| Formula | Symmetry | Method | ΔE vs. anatase [meV atom⁻¹] |
|---|---|---|---|
| brookite TiO2 | Pbca, no. 61 | GGA-PBE | 14.98 |
| stishovite (SiO2) | - | GGA-PBEsol | -65.95 |